DFT results

trigonal Nb₂Si₃C₅ (#156), point defect Sb(Si) (site 3 of 3), 8.33% Sb substitution
functional: r²SCAN
density of states within about 0.4 eV of the Fermi level: 0.324 states/eV per atom

AlSBr (C2/m), neutral S-on-Br antisite, 36-atom cell
functional: r2SCAN+D3(BJ)
largest spin moment on one atom: 0.325 μB